Compound	Symmetry	System	Method	Remark	K0 [GPa]
Ti2Zr2O	P4/mmm	-	GGA-PBEsol	-	148
NbSn3SSe7	P3m1	-	r2SCAN+D3(BJ)	-	35
NbAu2Co	P4/mmm	-	GGA-PBEsol	-	197
Ir5Ni4	I4/mmm	-	SevenNet-l3i5 (machine-learned potential)	-	248
Ca3GeSe4	P4/mmm	using the Ca3SnSe4 cell parameters	GGA-PBEsol	-	44
Rb2PdPtO4	Amm2	-	SevenNet-0 (machine-learned potential)	-	29
Sc4Ru3Pd	Cmmm	-	PET-OMat-S (machine-learned potential)	-	132
MnGeO3	R32	-	SevenNet-l3i5 (machine-learned potential)	not the ground state	173